Simulation summary

Task: estimate the r2SCAN result for monoclinic C4 O3 Zr8 (#12).
Answer: avg. Bader vol. (Zr) 13.6 Å³, avg. Bader vol. (C) 14.5 Å³ and avg. Bader vol. (O) 11.5 Å³

Q: What does r2SCAN give for MoNiPt6 (P4/mmm)?
A: The avg. Bader vol. (Mo) is 11.9 Å³, the avg. Bader vol. (Ni) is 10.3 Å³ and the avg. Bader vol. (Pt) is 16.0 Å³.

Q: What does r2SCAN+rVV10 give for SmTe2 (P4/nmm)?
A: The avg. Bader vol. (Sm) is 19.5 Å³ and the avg. Bader vol. (Te) is 35.0 Å³.

Q: What does r2SCAN+rVV10 give for monoclinic C$_6$H$_9$NO$_5$S (#4)?
A: The avg. Bader vol. (C) is 10.5 Å³, the avg. Bader vol. (H) is 4.0 Å³, the avg. Bader vol. (O) is 16.4 Å³, the avg. Bader vol. (N) is 12.3 Å³ and the avg. Bader vol. (S) is 3.6 Å³.

Q: What does r2SCAN+rVV10 give for Sr8P5Se (I-4)?
A: The avg. Bader vol. (Sr) is 19.9 Å³, the avg. Bader vol. (P) is 39.3 Å³ and the avg. Bader vol. (Se) is 38.5 Å³.

Task: estimate the r2SCAN result for monoclinic Ge1 In3 Sr2 (#8).
Answer: avg. Bader vol. (Sr) 21.2 Å³, avg. Bader vol. (In) 32.2 Å³ and avg. Bader vol. (Ge) 32.4 Å³

Q: What does r2SCAN give for Nb2Ni3Ga (P63/mmc)?
A: The avg. Bader vol. (Nb) is 14.6 Å³, the avg. Bader vol. (Ni) is 12.6 Å³ and the avg. Bader vol. (Ga) is 12.9 Å³.

Q: What does r2SCAN+U+rVV10 give for tetragonal Br6 Cr1 Rb4 (#128)?
A: The avg. Bader vol. (Rb) is 27.8 Å³, the avg. Bader vol. (Cr) is 13.2 Å³ and the avg. Bader vol. (Br) is 40.9 Å³.

Q: What does r2SCAN give for tetragonal Si1 Ti1 Y1 (#129)?
A: The avg. Bader vol. (Y) is 17.3 Å³, the avg. Bader vol. (Ti) is 13.8 Å³ and the avg. Bader vol. (Si) is 31.0 Å³.

Task: estimate the r2SCAN result for Ba2B2O5 (Immm).
Answer: avg. Bader vol. (Ba) 27.1 Å³, avg. Bader vol. (B) 1.8 Å³ and avg. Bader vol. (O) 19.2 Å³

Task: estimate the r2SCAN result for LaMg3Si2 (C2/m).
Answer: avg. Bader vol. (La) 25.2 Å³, avg. Bader vol. (Mg) 7.7 Å³ and avg. Bader vol. (Si) 41.6 Å³

Task: estimate the r2SCAN+rVV10 result for rhombohedral Cr1 Mn3 S8 (#166).
Answer: avg. Bader vol. (Mn) 8.8 Å³, avg. Bader vol. (Cr) 9.0 Å³ and avg. Bader vol. (S) 23.0 Å³

Q: What does r2SCAN give for tetragonal Mo1 Rh3 V2 (#123)?
A: The avg. Bader vol. (V) is 9.8 Å³, the avg. Bader vol. (Mo) is 13.6 Å³ and the avg. Bader vol. (Rh) is 16.4 Å³.

Task: estimate the r2SCAN+rVV10 result for monoclinic As2 La6 Se3 Sn1 (#12).
Answer: avg. Bader vol. (La) 23.7 Å³, avg. Bader vol. (Sn) 41.3 Å³, avg. Bader vol. (As) 35.7 Å³ and avg. Bader vol. (Se) 34.6 Å³

Q: What does r2SCAN give for Ca3Pt8Bi (R3m)?
A: The avg. Bader vol. (Ca) is 12.6 Å³, the avg. Bader vol. (Pt) is 20.7 Å³ and the avg. Bader vol. (Bi) is 22.4 Å³.

Task: estimate the r2SCAN result for monoclinic In1 Na2 S4 Ti1 (#10).
Answer: avg. Bader vol. (Na) 9.1 Å³, avg. Bader vol. (In) 14.9 Å³, avg. Bader vol. (Ti) 10.1 Å³ and avg. Bader vol. (S) 29.2 Å³

Q: What does r2SCAN+rVV10 give for triclinic C$_8$H$_9$CuN$_5$O$_3$S (#2)?
A: The avg. Bader vol. (Cu) is 11.0 Å³, the avg. Bader vol. (C) is 9.3 Å³, the avg. Bader vol. (O) is 15.6 Å³, the avg. Bader vol. (N) is 11.5 Å³, the avg. Bader vol. (H) is 5.9 Å³ and the avg. Bader vol. (S) is 25.0 Å³.

Q: What does r2SCAN+rVV10 give for FrHg5Cl11 (C2/m)?
A: The avg. Bader vol. (Fr) is 38.7 Å³, the avg. Bader vol. (Hg) is 22.2 Å³ and the avg. Bader vol. (Cl) is 29.5 Å³.

Q: What does r2SCAN give for monoclinic Ir4 Ra1 S8 (#12)?
A: The avg. Bader vol. (Ra) is 28.1 Å³, the avg. Bader vol. (Ir) is 15.8 Å³ and the avg. Bader vol. (S) is 19.0 Å³.

Q: What does r2SCAN+rVV10 give for C₁₈H₁₈AuN₆NaO₂S₆ (P-1, #2)?
A: The avg. Bader vol. (S) is 26.0 Å³.

Q: What does r2SCAN give for orthorhombic Al1 F5 Zn1 (#71)?
A: The avg. Bader vol. (Zn) is 9.2 Å³, the avg. Bader vol. (Al) is 3.0 Å³ and the avg. Bader vol. (F) is 13.7 Å³.

Q: What does r2SCAN give for orthorhombic Ag1 Ni2 Sc6 (#71)?
A: The avg. Bader vol. (Sc) is 15.2 Å³, the avg. Bader vol. (Ni) is 25.6 Å³ and the avg. Bader vol. (Ag) is 36.5 Å³.

Task: estimate the r2SCAN result for hexagonal Ba5 Br2 O9 Ru2 (#194).
Answer: avg. Bader vol. (Ba) 24.8 Å³, avg. Bader vol. (Ru) 9.9 Å³, avg. Bader vol. (O) 14.1 Å³ and avg. Bader vol. (Br) 43.8 Å³

Task: estimate the r2SCAN+rVV10 result for monoclinic F2 I4 Rb2 Ti1 (#12).
Answer: avg. Bader vol. (Rb) 29.5 Å³, avg. Bader vol. (Ti) 9.0 Å³, avg. Bader vol. (I) 50.6 Å³ and avg. Bader vol. (F) 18.6 Å³

Task: estimate the r2SCAN result for monoclinic Al2 Sc3 Zn2 (#12).
Answer: avg. Bader vol. (Sc) 12.8 Å³, avg. Bader vol. (Zn) 21.4 Å³ and avg. Bader vol. (Al) 23.3 Å³

Task: estimate the r2SCAN result for tetragonal ordered RuSn$_{0.5}$Si$_{0.5}$ (#123).
Answer: avg. Bader vol. (Ru) 16.1 Å³, avg. Bader vol. (Sn) 15.3 Å³ and avg. Bader vol. (Si) 10.2 Å³

Q: What does r2SCAN+rVV10 give for tetragonal La2 Pt2 Te1 (#127)?
A: The avg. Bader vol. (La) is 20.8 Å³, the avg. Bader vol. (Pt) is 25.5 Å³ and the avg. Bader vol. (Te) is 31.8 Å³.

Task: estimate the r2SCAN result for AgAu2Zn6 (C2/m).
Answer: avg. Bader vol. (Ag) 19.5 Å³, avg. Bader vol. (Au) 21.9 Å³ and avg. Bader vol. (Zn) 14.2 Å³

Task: estimate the r2SCAN result for tetragonal Ag2 Ba1 (#141).
Answer: avg. Bader vol. (Ba) 29.8 Å³ and avg. Bader vol. (Ag) 30.5 Å³

Q: What does r2SCAN+rVV10 give for triclinic C$_{16}$H$_{18}$RuS$_2$ (#2)?
A: The avg. Bader vol. (Ru) is 14.6 Å³, the avg. Bader vol. (C) is 9.9 Å³, the avg. Bader vol. (H) is 6.6 Å³ and the avg. Bader vol. (S) is 25.0 Å³.

Task: estimate the r2SCAN+rVV10 result for CuMn2Te4 (Fd-3m).
Answer: avg. Bader vol. (Cu) 16.7 Å³, avg. Bader vol. (Mn) 12.6 Å³ and avg. Bader vol. (Te) 33.9 Å³

Task: estimate the r2SCAN result for rhombohedral Ba2 La1 O6 Ru1 (#148).
Answer: avg. Bader vol. (Ba) 23.5 Å³, avg. Bader vol. (La) 17.3 Å³, avg. Bader vol. (Ru) 9.7 Å³ and avg. Bader vol. (O) 13.8 Å³